Computed values

amorphous ZrO2 on amorphous Al2O3, O atom (bonded to 1 H at 0.98 Å and 2 Zr at 2.21 to 2.31 Å; bonded to the added H; 5.4 Å into the amorphous ZrO2 from the interface) at interstitial H (charge +1; 5.1 Å into the amorphous ZrO2 from the interface) in a stack | r2SCAN ΔSCF on HSE06 geometries (remark: atoms' shifts narrowly missed their lab check; one small model of the interface; includes a wider rearrangement of the stack) | core-level O 1s binding-energy shift (relative to the mean line inside the amorphous ZrO2 without the defect) 1.37 eV
amorphous indium gallium zinc oxide with an atomic ratio of In:Ga:Zn = 1:4:1, O atom (of a hydroxyl; neighbours Ga at 1.87 Å (which has 4 O), In at 2.25 Å (6 O); H at 0.971 Å; 0.97 Å from the defect) at interstitial H (charge +1; as a hydroxyl; nearest metals Ga at 2.3 Å, In at 2.8 Å, Ga at 3.0 Å, Zn at 3.1 Å and Ga at 3.2 Å) | r2SCAN ΔSCF (remark: a learned potential made the glass; includes a lasting rearrangement of the glass; without the cell's charged background, about 0.2 eV higher per unit of positive charge) | core-level O 1s binding-energy shift (relative to its element's mean in the defect-free film) 1.41 eV
non-crystalline In-Ga oxide of metal composition In:Ga = 1:1, O atom (of a hydroxyl; neighbours Ga at 2.01 Å (which has 5 O), In at 2.13 Å (5 O), In at 2.44 Å (6 O); H at 0.982 Å; 0.98 Å from the defect) at interstitial H (charge -1; as a hydroxyl; nearest metals Ga at 2.3 Å, Ga at 2.5 Å, In at 2.6 Å, Ga at 2.6 Å and In at 2.9 Å) | HSE06 ΔSCF on r2SCAN geometries (remark: a learned potential made the glass; metals trap two of the electrons, and in HSE06 such forms are almost never as stable as charge +1; includes a lasting rearrangement of the glass; without the cell's charged background, about 0.2 eV higher per unit of positive charge) | core-level O 1s binding-energy shift (relative to its element's mean in the defect-free film) 0.85 eV
SiO₂/Si₀.₇₅Ge₀.₂₅(110) strained to Si, O atom (bonded to 2 Si at 1.63 to 1.64 Å with an angle of 125°; 2.5 Å from the defect's centre; 1.1 Å into the amorphous SiO2 from the interface) at interstitial H (charge +1; 1.4 Å into the Si0.75Ge0.25 from the interface) in a stack | r2SCAN ΔSCF on HSE06 geometries (remark: atoms' shifts narrowly missed their lab check; one small model of the interface) | core-level O 1s binding-energy shift (relative to the same atom without the defect) 0.67 eV
beta-Ga2O3 [C2/m], Be on Ga's site next to C on O's site, charge +3, on the Ga site with 6 O at 1.94 to 2.07 Å and the O site with 4 Ga at 1.87 to 2.07 Å, atom: O with 1 C at 1.30 Å and 1 Ga at 1.95 Å, 1.3 Å from the defect | HSE06 ΔSCF on r2SCAN geometries (remark: such values missed their lab check) | core-level O 1s binding-energy shift (relative to the same site in the perfect crystal) 2.97 eV | core-level O 1s binding-energy shift (relative to the mean over O's sites in the perfect crystal) 2.74 eV
Cl-terminated α-cristobalite SiO₂(101) (4.9 Cl/nm²), O atom (in O3; bonded to 2 O) of reacted O3 (turned into ClO3 (with Cl from the slab, on Si)), coverage 0.61 per nm² | PBEsol ΔSCF on r2SCAN+rVV10 geometries (remark: not checked against measurements; other products may be lower; less sure, as electrons probably drifted into a level that the hole pulls down) | core-level O 1s binding-energy shift (relative to O bonded to 2 O in gaseous O3) -5.58 eV
hydroxylated α-Al₂O₃(0001) surface with 15.3 bridging OH groups per nm², O atom (in a molecule with no bond to the surface; bonded to H and O; accepting an H bond from O, donating an H bond to O) of intact adsorbed H2O2, coverage 0.73 per nm² | PBEsol ΔSCF on r2SCAN+rVV10 geometries (remark: not checked against measurements; less sure, as electrons probably drifted into a level that the hole pulls down) | core-level O 1s binding-energy shift (relative to O bonded to H and O in gaseous H2O2) -2.78 eV
amorphous HfO₂ film on a monolayer of WSe₂, O atom (bonded to 3 Hf at 2.14 to 2.23 Å; 5.1 Å from the defect's centre; 2.8 Å into the amorphous HfO2 from the interface) at interstitial H (charge -1; 1.2 Å into the amorphous HfO2 from the interface) in a stack | HSE06 ΔSCF on HSE06+D3(BJ) geometries (remark: atoms' shifts narrowly missed their lab check; one small model of the interface) | core-level O 1s binding-energy shift (relative to the mean line inside the amorphous HfO2 without the defect) -0.44 eV
non-crystalline In-Zn oxide of metal composition In:Zn = 1:3, O atom (neighbours Zn at 1.95 Å (which has 4 O), Zn at 2.14 Å (5 O), In at 2.24 Å (5 O), In at 2.27 Å (6 O)), defect-free, quenched sample 6 | r2SCAN ΔSCF (remark: not checked against measurements; a learned potential made the glass) | core-level O 1s binding-energy shift (relative to its element's mean in the defect-free film) -0.02 eV
SiO2 on Si(001) (model 2), O atom (bonded to 2 Si at 1.62 Å with an angle of 124°; 3.3 Å from the defect's centre; 5.0 Å into the amorphous SiO2 from the other interface) at an O vacancy (charge 0; 5.2 Å into the amorphous SiO2 from the interface) in a stack | HSE06 ΔSCF (remark: atoms' shifts narrowly missed their lab check; one small model of the interface) | core-level O 1s binding-energy shift (relative to the mean line inside the amorphous SiO2 without the defect) 0.03 eV
o-Hf₀.₅Zr₀.₅O₂(100)/a-SiO₂ heterostructure, O atom (bonded to 1 H at 0.98 Å, 1 Si at 1.82 Å and 1 Hf at 2.20 Å; bonded to the added H; 0.6 Å into the amorphous SiO2 from the interface) at an O vacancy with added H (charge +3; 1.4 Å into the amorphous SiO2 from the interface) in a stack | PBEsol ΔSCF on HSE06 geometries (remark: atoms' shifts narrowly missed their lab check; one small model of the interface; the alloy is an ordered stand-in; includes a wider rearrangement of the stack; atoms move off their sites; the passivant doesn't stay bonded at the defect) | core-level O 1s binding-energy shift (relative to the same atom without the defect) 1.96 eV | initial-state part of the O 1s shift (relative to the same atom without the defect) 1.55 eV | final-state (screening) part of the O 1s shift (relative to the same atom without the defect) 0.41 eV
monoclinic hafnium oxide, interstitial Ta, charge +3, atom: O with 3 Hf at 2.18 to 2.24 Å, 1 Ta at 2.25 Å and 1 O at 2.62 Å, 2.3 Å from the defect | PBEsol ΔSCF on r2SCAN geometries (remark: such values missed their lab check; the ground state's spin is unsure) | core-level O 1s binding-energy shift (relative to the same site in the perfect crystal) 0.81 eV | core-level O 1s binding-energy shift (relative to the mean over O's sites in the perfect crystal) 1.05 eV